Computed values

| formula | case | functional | remark | result |
|---|---|---|---|---|
| Si(001)-(2×1):H surface with SB steps of the rebonded type, bare only at the reaction site | reaction Si2H6(g) → SiH3* + SiH3* (dissociative adsorption) at the two atoms of the upper terrace's last dimer (bare Si and bare Si), in-plane supercell area 4.73 nm² | r2SCAN+rVV10 | - | change in activation energy on including ZPE, with the adsorbed state as the initial state -0.05 eV; zero-point vibrational contribution to the energy of the activated complex, relative to the separated reactants -0.03 eV; zero-point correction to E_ads before reaction 0.02 eV; zero-point vibrational energy (ZPVE) correction to the reaction energy of the product relative to the separated reactants 0.04 eV |
| crystalline SiO2 in the α-cristobalite form, (101) face, with 4.9 F atoms/nm² | etch step (*O)SiF3 + H(g) → *O• + SiHF3(g) (H• breaking the last Si-O back bond, from the Si side; once the site has reacted with 2 HF), 1.63 nm² slab cell | r2SCAN+rVV10 | - | ZPE(TS) − ZPE(adsorbed state) 0.11 eV; zero-point contribution to the energy of the transition state above the separated reactants 0.14 eV; ΔZPE of adsorption before reaction 0.03 eV; change in zero-point energy from the separated reactants to the separated products 0.15 eV |
| germanium (100)-(2×1) with a single chlorine on each dimer atom | etch step (*Ge)GeCl3 → *GeCl + GeCl2(g) (GeCl2 leaving; once the site has reacted with 2 Cl2), 1.28 nm² slab cell | r2SCAN+rVV10 | includes the strain of a crowded layer | ΔE_ZPE for the activation barrier -0.02 eV; ΔZPE of reaction with the products at infinite separation -0.04 eV |
| Si0.5Ge0.5(100)-2×1 capped with one Cl per dimer atom | etch step (*Si)GeCl3 + HCl(g) → *SiH + GeCl4(g) (HCl breaking the last Ge-Si back bond; once the site has reacted with 2 Cl2), initial first coordination shell of one Ge: Cl at 2.17, 2.17, 2.17 Å and Si at 2.52 Å, in-plane cell area 1.22 nm² | r2SCAN+rVV10 | includes the strain of a crowded layer; one random arrangement of the alloy; the saddle covers only a later part of the step | ZPE(TS) − ZPE(adsorbed state) -0.06 eV; zero-point contribution to the energy of the transition state above the separated reactants -0.03 eV |
| bare GaN(10-10) | reaction B(C2H5)3(g) → B(C2H5)2* + C2H5* (dissociative adsorption; B(C2H5)2 goes to the N atom and C2H5 to the Ga atom) at two top atoms that surface each other across a trough (bare Ga and bare N), in-plane supercell area 1.32 nm² | r2SCAN+rVV10 | - | change in activation energy on including ZPE, with the adsorbed state as the initial state -0.04 eV; zero-point vibrational contribution to the energy of the activated complex, relative to the separated reactants -0.06 eV; zero-point correction to E_ads before reaction -0.03 eV; zero-point vibrational energy (ZPVE) correction to the reaction energy of the product relative to the separated reactants -0.03 eV |
| pristine InP(110) surface | etch step *InF + F2(g) → *InF-F + F (on 1 P) (F2 splitting its F-F bond; once the site has reacted with 1 F2), 1.47 nm² slab cell | r2SCAN+rVV10 | the saddle covers only a later part of the step | ZPE correction to the activation energy (from the start of the reaction path) 0.00 eV; zero-point contribution to the energy of the transition state above the separated reactants 0.04 eV |
| H-covered Si(001)-2×1, with one Sb atom just under the site | reaction H* + H* → H2(g) (recombinative desorption) at neighbouring atoms of two dimers in one row (Si-H and Si-H), 2.36 nm² cell | r2SCAN+rVV10 | its electronic state is in doubt | zero-point vibrational energy correction to the barrier height -0.12 eV; ΔZPE of reaction (to separated products) -0.15 eV |